Formula & Space group & System & Theory & Remark & Result \\
\hline
substitutional Sb at a site 1.4 Å below the Mo(100) surface & - & - & rev-vdW-DF2 & - & z(Sb) − z(top atoms of clean surface) -0.85 Å; shift of Sb from its lattice site 0.59 Å; minimum Sb–Mo interatomic distance 2.91 Å; Sb Bader charge -0.43 e; greatest distance moved by a host atom 0.74 Å \\
first transition state in the aqueous cleavage of the Sn-O bond of Sn(OH)3-OZn(OH)(H2O)2 (a cluster model of an oxide of In, Ga, Zn or Sn, such as IGZO or ITO) by oxalic acid & - & 3 further explicit waters, etchant at 1 mol/L, a path on which the metal first binds the new group; at this point: Sn-O forms & B3LYP-D4/C-PCM & - & tin–oxygen separation along the bond to the leaving group 2.053 Å; magnitude of the unstable-mode frequency 53 cm^-1; forming Sn–O bond distance 2.923 Å; ∠(forming bond, bond to LG) 76 deg \\
the reaction CpH* → (Cp)* + H* on Si/Ti-terminated Ti5Si3(0001) & - & - & harmonic transition-state theory on rev-vdW-DF2 & this method missed its lab check on barriers; the program warned about an electronic state & log10 of the forward rate constant in s⁻¹ at 200 °C 8.7; log10 of the forward rate constant in s⁻¹ at 300 °C 9.5; log10 of the forward rate constant in s⁻¹ at 400 °C 10.0; base-10 logarithm of the per-site reverse rate constant in s⁻¹ at 300 °C and unit coverages -3.3; log10 of the reaction probability per gas-surface collision at 300 °C 0.0 \\
Mo2C & Pbcn & F migration by the interstitial mechanism, in the fastest direction, along [001] & RPBE + harmonic transition-state theory on rescaled r2SCAN geometries and vibrations & not checked against measurements & log₁₀ D (D in m²/s) at 100 °C -11.2; log₁₀ D (D in m²/s) at 400 °C -9.5; log₁₀ D (D in m²/s) at 800 °C -8.6; apparent activation energy of the diffusion coefficient at 400 °C 0.29 eV; log10 D$_0$ (D$_0$ in m²/s, T = 400 °C) -7.3 \\
gallium(III) phosphide (GaP) & - & Ga self-interstitial, net spin moment: 0 μB for charge +3, 1 μB for charge +2 & HSE06 hybrid DFT & such values missed their lab check & Franck–Condon shift d$_{FC}$ in charge state +3, from the geometry of charge state +2 0.14 eV; Huang–Rhys factor in charge state +3, starting from the geometry of charge state +2 4.4; accepting-mode phonon energy ħΩ for charge state +3, along the +3/+2 configuration coordinate 30 meV; Franck–Condon shift d$_{FC}$ in charge state +2, from the geometry of charge state +3 0.14 eV; Huang–Rhys factor in charge state +2, starting from the geometry of charge state +3 4.1; accepting-mode phonon energy ħΩ for charge state +2, along the +3/+2 configuration coordinate 31 meV \\
gallium(III) arsenide (GaAs) & - & substitutional Te impurity at the As site adjacent to As on the Ga site, charge +1, atom: Ga with 3 As at 2.43 to 2.44 Å and 1 Te at 2.64 Å, 2.6 Å from the defect & PBEsol ΔSCF on r2SCAN geometries & such values missed their lab check, which had only other elements; one k-point can split like atoms by about 0.3 eV & Ga 2p core-level shift relative to the perfect crystal 0.27 eV \\
freestanding (201)-oriented antipolar Pbca Hf$_{0.5}$Zr$_{0.5}$O$_2$ thin film with a thickness of 12 cation layers & - & bare slab with cations ordered in alternating Hf and Zr planes, Miller indices for a 10.0 × 5.2 × 5.1 Å cell & one-shot HSE06 on r2SCAN+rVV10 orbitals and geometries & this method missed its lab check; the k-mesh can miss a band edge & IE from the bulk valence band edge (two-face mean) 7.08 eV \\
cubic zinc sulphide (ZnS) & No. 216 & O on S's site at the perfect screw dislocation, Burgers vector 1/2⟨110⟩, line along ⟨110⟩, core structure: shuffle set, in the middle of a six-membered ring, one defect per 15.2 Å of line & dielectric-dependent r2SCAN hybrid on r2SCAN geometries & the same calculation in r2SCAN missed its lab check in Si; the core shifts or is rebuilt, so it depends on the defects' spacing & defect–dislocation interaction energy at defect charge q = 0, with attraction counted as positive 0.50 eV \\
wurtzite AlN & P63mc & Co on Al's site, charge -2, spin 1, about C1 symmetry, nucleus: Al with 4 N at 1.81 to 1.92 Å, 3.02 Å from the atom with the most spin & DD-PBE0 on HSE06 geometries & the isotropic part lacks core polarization & isotropic ²⁷Al HFCC 4.06 MHz; ²⁷Al anisotropic hyperfine constant b (A∥ = a + 2b) 0.71 MHz \\
diffusion of the interstitial N along the coincidence interface of Si-terminated NiSi2(111) with Ti-terminated TiN(111) & - & near-coincidence 7:12 cell, rotated through 10.9°, TiN layer under -2.8% and -2.8% in-plane strain & RPBE & the same calculation in r2SCAN missed its lab check; an idealized interface & defect segregation energy, E$_{seg}$, from the NiSi$_2$ bulk to the boundary (negative for attraction) -2.07 eV \\
Au(111) + 4.6 O/nm² (adsorbed on the bare surface) & - & removal of one surface atom as Au(g), surface unit cell of 0.87 nm² & r2SCAN+rVV10 & not checked against measurements; a rebuilt layer, which a real surface needn't reach; an upper bound & ΔE$_{rem}$ (minimum over sites found, any ligands supplied by the surface) 4.04 eV \\
H interstitial in amorphous In-Ga-Zn-O (In:Ga:Zn = 2:3:1) & - & sample #8 (174 atoms), Fermi level at the CBM, relative to ½H$_2$ & HISS & a learned potential made the glass; the activation energy is too high, to judge by measurements & E$_{form}$,min + E$_{mig}$ (long-range), charge +1 0.76 eV \\
amorphous In-Zn mixed oxide with a molar In-to-Zn ratio of 2:1 & - & O atom (neighbours In at 2.04 Å (which has 5 O), In at 2.10 Å (5 O), In at 2.10 Å (5 O); 3.03 Å from the defect) at an O vacancy (charge +2; the missing O was bonded to 4 In and 1 Zn; nearest metals Zn at 2.3 Å, In at 2.4 Å, In at 2.4 Å, In at 2.5 Å and In at 2.8 Å) & LAK with a full core hole on r2SCAN geometries & such values missed their lab check; a learned potential made the glass; includes a lasting rearrangement of the glass & chemical shift of the O K absorption edge onset vs. the same atom with the defect absent -0.59 eV; O K-edge XAS spectral centroid relative to that of the same atom in the absence of the defect 0.12 eV \\
transition state of the gas-phase protolysis SiH(N(CH3)2)3 + CH3SH → Si(N(CH3)2)3(SCH3) + H2 & - & singlet-state reaction & ωB97X-D3(BJ) & - & r_Si–H (breaking bond) 1.78 Å; MBO of the breaking Si–H bond 0.37; r_H–S (breaking bond) 1.72 Å; MBO of the breaking H–S bond 0.33; forming Si–S bond length 2.54 Å; Si–S Mayer bond order (forming bond) 0.66 \\
amorphous mixed oxide of indium, gallium and zinc in the atomic proportions 3:1:1 & - & O atom (bonded to 4 In; 3.26 Å from the defect) at an O vacancy holding two H (charge +2; as one H on metal and a hydroxyl; the missing O was bonded to 4 In; nearest metals In at 2.1 Å, In at 2.5 Å, In at 2.6 Å, In at 3.1 Å and In at 3.7 Å) & r2SCAN meta-GGA & such values missed their lab check; a learned potential made the glass; the sign means little, as η is near 1 & ¹⁷O QCC (C_Q) -1.72 MHz; η (EFG) 0.94 \\
Zn-for-Hf substitution in a freestanding 1T-phase HfS$_2$ monolayer & - & - & r2SCAN+rVV10 with spin–orbit coupling & a carrier spreads over the cell; one charge is never the lowest in HSE06 (negative U); such values missed their lab check & (0/1-) thermodynamic transition level above the valence band edge 0.76 eV; (0/1-) thermodynamic transition level below the conduction band edge 0.80 eV; CTL (0/-1) w.r.t. vacuum -5.88 eV; (1-/2-) thermodynamic transition level above the valence band edge 0.60 eV; (1-/2-) thermodynamic transition level below the conduction band edge 0.97 eV; CTL (-1/-2) w.r.t. vacuum -6.04 eV \\
reaction in water in which H$_2$O$_2$, acting with the F⁻ anion, oxidizes the Si–Ge bond of Si(OH)$_3$-GeH$_3$ (a molecular model of SiGe) & - & +3 explicit H2O, [preassociated etchant] = 1 M, stepwise oxidation & LC-ωPBE-D3(BJ)/SMD//B3LYP-D4 & this method missed its lab check; the change with temperature is unreliable; ωB97M-V's barriers for Ge and SiGe are far above those from measured etch rates & log10 of the Eyring rate constant per bond (s⁻¹) at 80 °C and 1 M preassociated etchant -1.5 \\
bare Ti(0001) & - & C atom (in C5HF4O2; bonded to H and 2 C, and to 2 Ti of the surface) of reacted hexafluoroacetylacetone (enol) (split into C5HF4O2 (on Ti), 2 × F (on Ti) and H (on Ti)), coverage 0.84 per nm² & r2SCAN ΔSCF on r2SCAN+rVV10 geometries & its lab check passed, but had no case like this; other products may be lower & BE(C 1s) relative to the Fermi edge with single-line experimental calibration 284.68 eV \\
initially bare Si0.5Ge0.5(100), with buckled dimers (p(2×2)), after adsorbing 3.3 O per nm² & - & reaction 1/2 O2(g) → O(surface), 1.23 nm² cell & r2SCAN+rVV10 & this method missed its lab check on metals; a rebuilt layer, which a real surface needn't reach; one random arrangement of the alloy & avg. reaction energy, zero to current coverage -4.00 eV; average reaction energy from 1.6 per nm² to this coverage -4.10 eV \\
model 2 of an amorphous SiO$_2$ film on amorphous InGaZnO$_4$ & - & O atom (bonded to 1 H at 0.97 Å, 1 Si at 1.69 Å and 1 In at 2.25 Å; bonded to the added H; 0.8 Å into the amorphous SiO2 from the interface) at N on O's site with added H (charge +5; spin moment 1 μB; 0.9 Å into the amorphous InGaZnO4 from the interface) in a stack & PBEsol ΔSCF on HSE06 geometries & atoms' shifts narrowly missed their lab check; one small model of the interface; includes a wider rearrangement of the stack; an unsure alignment; atoms move off their sites; includes this model's interface dipole & initial-state term of the O 1s XPS chemical shift, measured from the mean peak position within the amorphous InGaZnO$_4$ layer of the model without the defect 2.21 eV; final-state contribution to the O 1s core-level shift relative to the mean line inside defect-free amorphous InGaZnO$_4$ 1.56 eV \\
NiAl & Pm-3m & randomly placed Rh atoms on Ni sites, 11.8 per 100 lattice sites, or 24% of the Ni sites & LDA on PBEsol geometries & - & Fermi-level DOS per atom 0.45 states/(eV atom) \\
vacancy-compensated La-doped Pca2₁ ZrO$_2$, La on 6.25% of cation sites and vacancies on 1.56% of O sites & - & coherent with the (001) plane of the polar phase at 0% biaxial strain, in its own most stable orientation, one SQS supercell (Zr$_{30}$La$_2$O$_{63}$) & DFT (PBEsol) & not checked against measurements & pseudocubic short-axis length 5.076 Å; intermediate pseudocubic lattice constant 5.117 Å; pseudocubic long-axis length 5.284 Å \\
antiparallel bilayer of CdI2-type ZnBr2 on HfSe2 sliding from AbC AcB to AbC BaC stacking & - & stacking listed bottom to top, anions in uppercase, layers strained to a common in-plane lattice constant & optB86b-vdW & not checked against measurements; sensitive to the choice of valence shells & layer–layer binding energy per unit area, AbC AcB stacked 19.05 meV Å⁻²; E$_b$ for sliding out of AbC AcB stacking 17.20 meV per unit cell; area-normalized sliding barrier from AbC AcB stacking 1.427 meV Å⁻²; E$_b$ for sliding out of AbC BaC stacking 8.12 meV per unit cell; peak interlayer shear stress out of AbC AcB stacking 304 MPa \\
reaction Ir(CH2CH)(C2H4)(acac)* → Ir(C2H4)(acac)* + CH2CH* on Ir(100) & - & acac: acetylacetonate & r2SCAN+rVV10//rev-vdW-DF2 & this method puts whole depositions too far uphill & reaction energy for separately adsorbed reactants and products -0.49 eV \\
initially bare 4H-SiC(11-20) slab + 11.2 H nm⁻² & - & removal of one surface atom as CH4(g), surface unit cell of 1.07 nm² & HSE06//r2SCAN+rVV10 & not checked against measurements; an upper bound & ΔE$_{rem}$ (minimum over sites found, any ligands supplied by the surface) 4.54 eV \\
Ru & P63/mmc & randomly placed Ag atoms on Ru sites, 6.2 per 100 lattice sites & DFT (PBEsol) & - & Fermi-level DOS per atom 0.83 states/(eV atom) \\
sapphire (aluminum oxide) & - & substitutional Os impurity at the Al site, charge +1, spin 1, about C1 symmetry, nucleus: Al with 6 O at 1.83 to 2.00 Å, 2.87 Å from the atom with the most spin & HSE06 hybrid DFT & not fully relaxed; the isotropic part lacks core polarization & isotropic ²⁷Al HFCC 9.13 MHz; ²⁷Al anisotropic hyperfine constant b (A∥ = a + 2b) 0.94 MHz \\
CH$_2$CNH on a NiSi(010) surface terminated by both Ni and Si atoms (indexed with b < a < c) & - & - & rev-vdW-DF2 & this method missed its lab check on binding energies & adsorption free energy in the harmonic approximation at 200 °C and 10 Pa -1.41 eV; adsorption free energy in the harmonic approximation at 300 °C and 10 Pa -1.12 eV; adsorption free energy in the harmonic approximation at 400 °C and 10 Pa -0.84 eV \\
a-HfO$_2$ (6.7 OH/nm²) & - & C atom (in a molecule with no bond to the surface; bonded to 3 H and S) of intact adsorbed MeSO3H, 0.84 nm⁻² coverage & r2SCAN+rVV10 & one small patch, and a learned potential made the glass; at best metastable, as a reacted form is lower & length of the C–H bond 1.09 Å; length of the C–S bond 1.77 Å; vertical distance above the highest heavy atom of the adsorbate-free surface 0.1 Å \\
H$_3$PO$_4$-mediated hydrolysis of the Si-O bond in the Si(CH$_2$CH$_2$CF$_3$)(OH)$_2$-OSiH$_3$ cluster (low-k film or silane monolayer model) in aqueous solution & - & plus 3 explicit H2O, etchant conc. 1 M, proceeding associatively & LC-ωPBE-D3(BJ)/SMD//B3LYP-D4 & this method missed its lab check; in ωB97M-V/SMD it lies below a neighboring minimum, so is no barrier from that side & free energy of the Si–O bond-forming transition state TS1 relative to the isolated reactants at 25 °C 75.4 kJ mol⁻¹; Gibbs energy ΔG of transition state 2 (transfer of hydrogen) relative to the infinitely separated reactants at 25 °C 87.7 kJ mol⁻¹ \\
amorphous Ga-Zn mixed oxide with a molar Ga-to-Zn ratio of 1:5 & - & O atom (bonded to 4 Zn; 3.26 Å from the defect) at interstitial H (charge -1; as H on metal; nearest metals Zn at 1.6 Å, Zn at 1.7 Å, Zn at 2.5 Å, Zn at 3.0 Å and Ga at 3.0 Å) & r2SCAN meta-GGA & such values missed their lab check; a learned potential made the glass; usually not the lowest form at this charge; includes a lasting rearrangement of the glass; the sign means little, as η is near 1 & ¹⁷O QCC (C_Q) -1.99 MHz; η (EFG) 0.96 \\
NH$_2$ on m-ZrO$_2$(-111) bearing 2.3 singly coordinated OH, 2.3 bridging OH and 2.3 molecular H$_2$O per nm² & - & adsorbed without dissociation, 0.75/nm² & r2SCAN+rVV10 & - & Q$_{Bader}$(adsorbate), net -0.04 e; ΔE$_{vac}$ on adsorption -0.31 eV; adsorbate spin magnetic moment from Hirshfeld partitioning (absolute value) 0.81 μB \\